First-principles data

Calculations on a film of LiH (100) on KI (110) with r2SCAN+rVV10 with HSE06 band edges yield a valence band offset of LiH with respect to KI of 0.926 eV and a conduction band offset of LiH with respect to KI of 0.178 eV.
Calculations on P3121 BeF2(10-10) on Pnma Ca2GeO4(100) with r2SCAN+rVV10 with HSE06 band edges yield a valence band offset of BeF₂ with respect to Ca₂GeO₄ of -3.50 eV and a conduction band offset of BeF₂ with respect to Ca₂GeO₄ of 2.11 eV.
Calculations on P4/nmm LaOBr(001) on P63/mmc InSe(0001) with r2SCAN+rVV10 with HSE06 band edges yield a valence band offset of LaOBr with respect to InSe of -1.97 eV and a conduction band offset of LaOBr with respect to InSe of 1.93 eV.
Calculations on a film of MgF₂ (100) on Gd₂O₃ (110) with r2SCAN+rVV10 with HSE06 band edges (remark: 4f levels left out) yield a valence band offset of MgF₂ with respect to Gd₂O₃ of -3.67 eV and a conduction band offset of MgF₂ with respect to Gd₂O₃ of 0.571 eV.